First-principles data

Q: What does r2SCAN+rVV10 give for the (110) surface of PtSnSe (space group P213)?
A: The surface energy γ is 1.31 J/m2.